Calculated properties

| compound | space group | system | theory | remark | result |
|---|---|---|---|---|---|
| indium gallium zinc oxide | R3m | Er_{Ga} center, ordered structure, neutral charge state, defect concentration 1×10²⁰ cm⁻³ | PBEsol (partly with r2SCAN force constants) + T-matrix and Boltzmann transport | the same calculation in r2SCAN missed its lab check; the real, disordered material conducts heat much less well | average phonon-defect scattering rate at 0.5 THz 0.017 ns⁻¹; average phonon-defect scattering rate at 1 THz 0.35 ns⁻¹; average phonon-defect scattering rate at 1.5 THz 3.0 ns⁻¹; average phonon-defect scattering rate at 2 THz 29 ns⁻¹; average phonon-defect scattering rate at 3 THz 61 ns⁻¹; average phonon-defect scattering rate at 4 THz 32 ns⁻¹ |
| amorphous Si₃N₄, surface groups: 4.3 NH₂/nm² + 4.3 NH/nm² | - | reaction RuO4 → RuO4* (in which the surface's Si-N bond parts) at a full inhibitor layer of acetic acid (bound by AcOH + NH2* → C2H3O2* + NH3; 4.3 per nm²), less one molecule per cell,, 1.16 nm² supercell | HSE06-D3(BJ)//r2SCAN+rVV10 | not checked against measurements; from a constrained structure, not a true saddle; its edge-sharing tetrahedra may be unusually reactive; one patch of a glass that a learned potential made; other bonds change too; the slab has a lower form; the true top may be higher | ETS relative to the separated reactants 0.49 eV; Ea from the adsorbed state 1.12 eV; increase in TS energy caused by the inhibitor, relative to the uninhibited surface, each at its best site -0.06 eV |
| VSi2 | P6222 | free-standing 0.46 nm diameter [2-1-10] nanowire, 6 atoms per repeat, as V2Si4, 300 K, current along the wire | PBEsol on rescaled r2SCAN geometries | not checked against measurements; its moments gain little, and may vanish with more k-points; gapped, so only thermal carriers conduct and the value is very unsure | ballistic conductance 0.0904 G₀; ballistic conductance per unit area 0.0424 ×10¹⁵ S/m²; per-area ballistic conductance ratio (G/A)/(G/A)_bulk 0.0986; σ/σ_bulk in the constant relaxation time approximation with τ = τ_bulk 0.0800 |
| Ti(C2H4)CpCl2 adsorbed on Al-terminated γ-TiAl(110) | - | - | r2SCAN+rVV10//rev-vdW-DF2 | the same calculation in rev-vdW-DF2 missed its lab check; the slab's lower magnetic state isn't used | reaction energy to form it from solid titanium and gaseous CH₄, HCl and H₂ 3.88 eV |
| Ru(0001), with a quarter layer of O in hcp hollows (2×2) | - | Cl atom (bonded to Ta; one of 2 alike) of intact adsorbed TaCl5, coverage 0.99 per nm² | r2SCAN ΔSCF on r2SCAN+rVV10 geometries | its lab check passed, but had no case like this | Cl 2p3/2 binding energy (referenced to the Fermi level, calibrated to one measured line) 197.90 eV |
| initially clean asymmetric-dimer Si(100)-p(2×2) with HF added to a coverage of 0.8 × 10¹⁴ cm⁻² | - | recoil ejection of SiF from the surface, 8.317 eV center-of-mass recoil of SiF along the outward normal, with its Si atom 1.49 Å below the highest atom and 3 Si-Si bonds to the substrate, cell area 1.18 nm², T = 0 K, one trajectory | r2SCAN molecular dynamics | - | maximum atomic displacement in the slab as the SiF clears the surface 1.35 Å |
| monoclinic HfO2 | P21/c | Si on Hf's site next to Sn on Hf's site, charge 0, C1 symmetry, local vibrational mode: the 3rd highest of 3 | HSE06 at r2SCAN's lattice | its lab check passed, but had no case like this; may lie within the host's longitudinal optical band | harmonic frequency 858 cm^-1 |
| t-Hf₀.₅Zr₀.₅O₂ (112) slab in vacuum (P42/nmc, 8 cation layers) | - | indices based on a 3.6 × 3.6 × 5.2 Å unit cell, alternating Hf/Zr layers, 1 substitution(s) of 2 Cl for one O per 37 Å² on each side | r2SCAN+rVV10 | not checked against measurements; the film left that phase as it relaxed, and what it became depends on the search | excess stress per surface in the direction of the 5.06 Å cell edge (positive values tensile) -1.84 N/m; excess stress per surface transverse to the 5.06 Å cell edge (positive values tensile) -0.63 N/m; abs. excess shear stress (per face, along the 5.06 Å cell axis) 0.02 N/m |
| CH₃CH₂OH(ads) → CH₃CHOH(ads) + H(ads) on Rh(111) at a CO precoverage of 9.9 nm⁻² | - | surface cell area 1.01 nm² | r2SCAN+rVV10//rev-vdW-DF2 | the same calculation in rev-vdW-DF2 missed its lab check on clean surfaces' barriers; the barrier may be too high, as the path starts above the reactants' lowest state; the barrier may be too low, as DFT didn't follow the whole path; the slab's lower magnetic state isn't used | activation barrier relative to the adsorbed reactant 0.72 eV |
| an isolated pair of neutral H and He atoms | - | lowest electronic state found, head-on collision, by centre-of-mass energy | scalar-relativistic MP2 | not checked against measurements | apsis of the collision at 1 eV 1.254 Å; apsis of the collision at 3 eV 0.862 Å; apsis of the collision at 10 eV 0.4782 Å; apsis of the collision at 30 eV 0.2842 Å; apsis of the collision at 100 eV 0.1502 Å; apsis of the collision at 300 eV 0.0712 Å |
| OH-terminated a-MoO₃ (4.1 OH/nm²) as a model for molybdenum native oxide | - | HfCl4 adsorbed on a full inhibitor layer of butylphosphonic acid (bound by BuPO3H2 + OH* → PC4H10O3* + H2O; 3.4 per nm²), less one molecule per cell,, A = 1.46 nm², P = 10 Pa | transition-state theory on HSE06-D3(BJ)//r2SCAN+rVV10 | not checked against measurements; one patch of a glass that a learned potential made; the reference layer relaxed to a lower form; with estimated vibrations | log10 of the equilibrium fractional coverage by the intact molecule at 250 °C, ignoring reactions -1.8 |
| Cu₂O(100) with 5.6 bridging OH/nm² (model of native copper oxide) | - | reaction C6H6N* + H* → aniline at a full inhibitor layer of aniline (bound by aniline + OH* → C6H6N* + H2O; 4.2 per nm²), 1.43 nm² supercell | HSE06-D3(BJ)//r2SCAN+rVV10 | r2SCAN+rVV10 missed its lab check on layers' densities and losses; a higher saddle may lie on the way | Ea 2.06 eV |
| interstitial N₂ in amorphous Ga-Zn-O (Ga:Zn = 1:5) | - | next to a void, where at charge 0 it settles as molecular N₂, one N forming a 2.43 Å bond to Zn and the other lacking metal bonds, Fermi level at the bottom of the conduction band, N₂ gas as the reference state | HSE | a learned potential made the glass; not checked against measurements; without dispersion; one site in one model | charged-state formation energy (q = 0) 1.46 eV |
| adsorbed Si₂H₆ + adsorbed Cl → adsorbed SiH₃SiH₂ + adsorbed HCl on Ru/Si-terminated CsCl-type RuSi(110) | - | - | r2SCAN+rVV10//rev-vdW-DF2 | not checked against measurements; an adsorbate has partly split; a bond is so stretched that an adsorbate may be little more than its pieces | reaction energy at infinite separation of the adsorbed species 0.93 eV |
| a-Al₂O₃ on a-InGaZnO₄ | - | Ga atom (bonded to 4 O at 1.77 to 1.93 Å; 5.9 Å from the defect's centre; 2.2 Å into the amorphous InGaZnO4 from the interface) at C on O's site with added H (charge +3; 0.3 Å into the amorphous InGaZnO4 from the interface) in a stack | r2SCAN ΔSCF on HSE06 geometries | atoms' shifts narrowly missed their lab check; one small model of the interface; includes a wider rearrangement of the stack; atoms move off their sites; a lower structure may be missing | Ga 2p BE shift (reference: mean peak position inside the amorphous InGaZnO₄, defect absent) 0.07 eV |
| the gas-phase reaction Al(CH3CH(CH2)CH3)2(CH2CHCH2) → Al(CH3CH(CH2)CH3)(CH2CHCH2)(CH3CHCH2) + CH3 | - | - | r2SCAN-D4//PBE0-D3(BJ) | not checked against measurements | ΔrH(298 K) 294.2 kJ mol⁻¹ |
| prereaction complex for the ligand exchange ScBr₃(g) + AlH(CH₃)₂(g) → ScHBr₂(g) + Al(CH₃)₂Br(g) | - | calculated as a singlet | ωB97X-D3(BJ) | - | ΔS with respect to the free reactants at 298 K and 1 bar -181.4 J/(mol K); Sc–C distance for the extra bond between the two reactants 2.25 Å; Sc-C MBO (additional reactant–reactant bond) 0.59; sum of Hirshfeld charges on the atoms of the first reactant -0.03 e |
| a shorted capacitor of polar (Pca21) ZrO2 (001) between Mo-ended MoN(0001) electrodes | - | 8 cation planes thick, NiAs-type MoN strained to fit the film, abrupt single-domain model, polarization counted from cubic fluorite | RPBE on r2SCAN+rVV10 geometries | the same calculation in r2SCAN+rVV10 missed its lab check; the electrode is strained by up to 7.6%; includes any change in the interface's bonding | change in electron barrier height on polarisation reversal (pointing away from the electrode minus towards it) -0.68 eV |
| the second intermediate in the aqueous cleavage of the Si-Si bond of SiH2-Si on an edge of a ten-atom cage cut from silicon and capped with H, as on a (100) face (a cluster model of silicon) by OH⁻ | - | 3 further explicit waters, etchant at 1 mol/L, associative path; at this point: with the bond broken and a new group on the center | ωB97M-V/SMD//B3LYP-D4 | - | IAO charge on the central Si atom 0.86 e; partial charge on the leaving silicon from intrinsic atomic orbital analysis -0.39 e; Si-O Wiberg bond order (new bond) 0.73 |
| a-In–Ga–Zn–O with cation ratio In:Ga:Zn = 4:2:3 | - | O atom (bonded to 3 In and 1 Zn at 1.91 to 2.25 Å), pristine, quenched model 1 | r²SCAN | such values missed their lab check; a learned potential made the glass | ¹⁷O NMR quadrupolar coupling parameter C_Q -2.53 MHz; asymmetry parameter η of the electric field gradient tensor 0.41 |
| isolated system of one neutral nitrogen atom and one neutral xenon atom | - | lowest-energy electronic solution found, vs. two non-interacting atoms | scalar-relativistic PBE0 | not checked against measurements | interatomic potential energy U(r) at r = 1.8 Å 2.576 eV; interatomic potential energy U(r) at r = 2 Å 1.973 eV; interatomic potential energy U(r) at r = 2.2 Å 1.364 eV; interatomic potential energy U(r) at r = 2.4 Å 0.744 eV; interatomic potential energy U(r) at r = 2.6 Å 0.390 eV; interatomic potential energy U(r) at r = 2.8 Å 0.196 eV |
| amorphous SiO₂ bearing 2.1 trimethylsiloxy groups and 2.1 OH groups per nm² | - | etch step (*O)3Si(OH) + HF(g) → (*O)2SiF(OH) + *OH (HF breaking the Si-O back bond), Si site with initial Si-O bond lengths of 1.60, 1.61, 1.62 and 1.65 Å, cleavage of the 1.60 Å bond, 1.45 nm² surface cell | HSE06-D3(BJ)//r2SCAN+rVV10 | not checked against measurements; one patch of a glass that a learned potential made; one site of one small amorphous model | adsorption energy of the pre-reaction complex (negative if exothermic) -0.42 eV; product energy relative to the separated reactants 0.62 eV; reaction energy from separated reactants to product at the most favorable site found -0.56 eV |
| alpha-germanium | - | Ni_{Ge} center, total magnetization (μB): 2 for q = 0, 1 for q = -1 | HISS | the spin is unsure; such values missed their lab check | accepting-mode phonon energy ħΩ for charge state 0, along the 0/-1 configuration coordinate 11 meV; Franck–Condon relaxation energy in charge state -1 after a vertical transition from charge state 0 0.10 eV; Huang–Rhys factor in charge state -1, starting from the geometry of charge state 0 7.9; accepting-mode phonon energy ħΩ for charge state -1, along the 0/-1 configuration coordinate 12 meV; full width at half maximum of the emission band at 0 K for electron capture at charge 0 0.05 eV |
| bare Mo(110) | - | surface Mo atom (bonded to 10 Mo, and to Si of the adsorbate; 0.1 Å above the adsorbate-free surface's top heavy atom) beside the adsorbed product of the step SiH2* → SiH* + H* (earlier: SiH4 dissociates at its bond to H, then the fragment gives H to the face), coverage 0.89 per nm² | RPBE ΔSCF on r2SCAN+rVV10 geometries | its lab check passed, but had no case like this; the product may have lower forms | Mo 3d5/2 binding energy (referenced to the Fermi level, calibrated to one measured line) 227.76 eV; Mo 3d5/2 binding energy shift relative to the substrate peak -0.14 eV |
| oxygen interstitial (O_i) in a-In-Ga-Zn-O with In:Ga:Zn = 2:3:1 | - | where at net charge 0 the defect is a peroxide dumbbell, its two O ends bound to In at 2.16/2.26 Å and 2.16/2.24 Å respectively | r²SCAN | a learned potential made the glass; not checked against measurements, and a related check on crystals missed; a single hole may be bound too weakly; one site in one model | acceptor level (-1/0) below Ec 1.28 eV; double acceptor level (-2/-1) below Ec 1.14 eV; acceptor level (-1/0) above Ev 0.34 eV; double acceptor level (-2/-1) above Ev 0.48 eV |
| wurtzite Al₀.₆₇Sc₀.₃₃N containing 8.33 at.% yttrium relative to total cations | - | (0001) film, +3% biaxial strain, Al₂₈Sc₁₆Y₄N₄₈ SQS cell, homogeneous polarization switching via the h-BN-like structure | GGA-PBEsol | not checked against measurements | switching barrier Eb 45.9 meV per formula unit; energy of the switched state relative to the initial state, with the dopant sites unchanged 3.4 meV per formula unit |
| reaction Zr(cyclo[CCHCHCHCH])(N(CH3)2)3* → Zr(N(CH3)2)3* + cyclo[CCHCHCHCH]* on Si-terminated ZrSi2(021) (axes c < a < b) | - | - | harmonic transition-state theory on r2SCAN+rVV10//rev-vdW-DF2 | the same calculation in rev-vdW-DF2 missed its lab check on barriers | 200 °C forward rate constant, log10(k/s⁻¹) 0.8; 300 °C forward rate constant, log10(k/s⁻¹) 3.2; 400 °C forward rate constant, log10(k/s⁻¹) 4.8; log10 kb (s⁻¹ per site, unit coverages) at 300 °C 2.5 |
| the first intermediate in the aqueous cleavage of the Si-O bond of Si(OH)3-OSi(OH)3 (a cluster model of SiO2) by water (helped by H2SO4) | - | 3 further explicit waters, etchant at 1 mol/L, its parts already together, associative path; at this point: adduct | B3LYP-D4/C-PCM | - | silicon–oxygen separation along the bond to the leaving group 1.652 Å |
| H₃PO₄ attack on an Al(OH)₂(H₂O)-NHAl(OH)₂(H₂O) cluster representing AlN with Al–N bond rupture in aqueous medium | - | 3 extra explicit H2O, [etchant] = 1 M, incoming ligand coordinates to the metal first | ωB97M-V/SMD//B3LYP-D4 | this method missed its lab check; includes the metal's uptake of water; the metal may hold too few waters; forms with a further bridge, which can be much lower, were left out | Eel(reactant complex) − Eel(separated reactants) -95.0 kJ mol⁻¹; relative electronic energy of TS1 (Al–O bond forming, separated reactants = 0) -88.4 kJ mol⁻¹; electronic energy change from separated reactants to the intermediate in which the metal has gained a ligand other than water and the bond is still intact -149.1 kJ mol⁻¹; Eel(TS2, Al–N cleavage) − Eel(separated reactants) -74.4 kJ mol⁻¹; electronic energy of the product complex relative to the isolated reactants -169.5 kJ mol⁻¹ |
| solution-phase reaction C₆H₆O₂ + [SiO₂(OH)₂]²⁻ → H₂O + [SiO(C₆H₄O₂)(OH)₂]²⁻ (solvent: water) | - | ligand, in any protonation state: catecholate | LC-ωPBE-D3(BJ)/SMD//B3LYP-D4 with no outer waters | not checked against measurements, and ωB97M-V/SMD's mean absolute error on binding constants is 8.1 log units | log10 equilibrium constant (25 °C) 7.9 |
| tantalum | Im-3m | (112)[-1-11] shear at a constant hydrostatic pressure of 8 GPa, other stress components relaxed, stress and strain relative to the hydrostatic state | r²SCAN | past the first instability in r2SCAN | minimum acoustic wave modulus ρv_min² (17.5% shear strain) 8.5 GPa |
| CH₃CH₂C(O)CHCCC + O → CH₃CHC(O)CHCCC + OH reaction with all species adsorbed on Ir(211) | - | - | rev-vdW-DF2 | this method missed its lab check | activation energy Ea (reference: reactants adsorbed separately) 1.58 eV |